Si–N bond-breaking reaction of Si(NHSiH3)2(OH)-NHSiH3 (a cluster representing silicon nitride) with F⁻ and NH4⁺ in water, reactants plus 3 explicit H2O, preformed etchant complex conc. 1 M, associative mechanism / ωB97M-V/C-PCM//B3LYP-D4 (remark: this method missed its lab check) / Gibbs energy of the first transition state relative to the separated reactants (Si-F forms, 25 °C) 49.7 kJ/mol / Gibbs energy of the first intermediate relative to the separated reactants (adduct, 25 °C) 34.8 kJ/mol / Gibbs energy of the second transition state relative to the separated reactants (H transfer, 25 °C) 48.8 kJ/mol / Gibbs energy of the second intermediate relative to the separated reactants (adduct, 25 °C) 18.2 kJ/mol / Gibbs energy of the third transition state relative to the separated reactants (Si-N breaks, 25 °C) 23.1 kJ/mol
the aqueous cleavage of the Si-O bond of SiF3-OSi(OH)3 (a cluster model of SiO2) by F⁻, 2 further explicit waters, etchant at 1 mol/L, associative path / ωB97M-V/SMD//B3LYP-D4 (remark: this method missed its lab check; no saddle was found, so a constrained structure stands in for it) / Gibbs energy of the first transition state relative to the separated reactants (Si-F forms, 25 °C) 3.2 kJ/mol
H3PO4 attack on a Si(OSiH3)(OH)2-OSiH3 cluster representing SiO2 with Si–O bond rupture in aqueous medium, associative attack at 1 molar etchant, with 3 more water molecules included explicitly / ωB97M-V/SMD//B3LYP-D4 (remark: this method missed its lab check) / Gibbs energy of the first transition state relative to the separated reactants (Si-O forms and H transfer, 25 °C) 53.5 kJ/mol
reaction of the HfO2 model cluster Hf(OH)3-OHf(OH)3 with HF2⁻ and NH4⁺ in water that breaks the Hf–O bond, reactants plus 3 explicit H2O, preformed etchant complex conc. 1 M, incoming group attaches to the metal first / ωB97M-V/SMD//B3LYP-D4 (remark: this method missed its lab check; no saddle was found, so a constrained structure stands in for it; includes the metal's uptake of water; the metal may hold too few waters; forms with a further bridge, which can be much lower, were left out) / Gibbs energy of the first transition state relative to the separated reactants (Hf-F forms, 25 °C) -77.7 kJ/mol
HF attack on a Ge(OH)-OGeOH cluster representing GeO with Ge–O bond rupture in aqueous medium, associative attack at 1 molar etchant, with 3 more water molecules included explicitly / ωB97M-V/C-PCM//B3LYP-D4 (remark: this method missed its lab check; no saddle was found, so a constrained structure stands in for it) / Gibbs energy of the first transition state relative to the separated reactants (Ge-F forms and 2 H transfers, 25 °C) 28.3 kJ/mol / Gibbs energy of the fourth transition state relative to the separated reactants (Ge-O forms and Ge-O breaks, 25 °C) -10.2 kJ/mol
Si–Si bond rupture in aqueous medium with NH3 as the etching species (silicon represented by the cluster Si(SiH3)2(OH)–SiH3), associative attack at 1 molar etchant, with 3 more water molecules included explicitly / LC-ωPBE-D3(BJ)/SMD//B3LYP-D4 (remark: this method missed its lab check; no saddle was found, so a constrained structure stands in for it) / Gibbs energy of the first transition state relative to the separated reactants (Si-N forms, 25 °C) 60.6 kJ/mol / Gibbs energy of the second transition state relative to the separated reactants (Si-Si breaks, 25 °C) 130.1 kJ/mol
the aqueous cleavage of the Si-C bond of SiF3-CH2OH (a cluster model of a low-k film, as made or after a plasma) by F⁻, 3 further explicit waters, etchant at 1 mol/L, associative path / r2SCAN-D4/SMD//B3LYP-D4 (remark: this method missed its lab check; no saddle was found, so a constrained structure stands in for it) / Gibbs energy of the first transition state relative to the separated reactants (Si-F forms, 25 °C) 20.1 kJ/mol
aqueous reaction of HF with [In(OH)3-NH2]⁻, a cluster representing InN in base, to break the In-N bond, microsolvated by 3 extra waters, 1 mol/L etchant, metal binds the entering ligand first / r2SCAN-D4/SMD//B3LYP-D4 (remark: this method missed its lab check; includes the metal's uptake of water; the metal may hold too few waters) / Gibbs energy of the first transition state relative to the separated reactants (In-F forms, 25 °C) -77.4 kJ/mol
aqueous cleavage of the Si-O bond of SiF3-OAl(OH)3⁻ (a cluster model of a silicate of Al) by F⁻, associative attack at 1 molar etchant, with 3 more water molecules included explicitly / PBE0-D3(BJ)/SMD//B3LYP-D4 (remark: this method missed its lab check; in ωB97M-V/SMD it lies below a neighboring minimum, so is no barrier from that side; continuum solvation is poor at so high a charge; includes the metal's uptake of water; the metal may hold too few waters; forms with a further bridge, which can be much lower, were left out) / Gibbs energy of the first transition state relative to the separated reactants (Si-F forms, 25 °C) 39.1 kJ/mol
oxidation of the Ge-Ge bond in the Ge(GeH3)2(OH)-GeH3 cluster (a model for germanium) by CH3C(O)OOH in the presence of HF in aqueous medium, microsolvated by 3 additional waters, 1 M etchant with its components preassociated, oxidation via a stepwise route / ωB97M-V/SMD//B3LYP-D4 (remark: this method missed its lab check; no saddle was found, so a constrained structure stands in for it) / Gibbs energy of the first transition state relative to the separated reactants (Ge-O forms and H transfer, 25 °C) 51.0 kJ/mol
the aqueous cleavage of the Si-Si bond of Si(OH)3-SiH(SiH3)2 (a cluster model of silicon) by water, 3 further explicit waters, in pure water, associative path / PBE0-D3(BJ)/SMD//B3LYP-D4 (remark: this method missed its lab check; in ωB97M-V/SMD it lies below a neighboring minimum, so is no barrier from that side) / Gibbs energy of the first transition state relative to the separated reactants (Si-O forms, 25 °C) 57.2 kJ/mol / Gibbs energy of the third transition state relative to the separated reactants (H transfer, 25 °C) 39.3 kJ/mol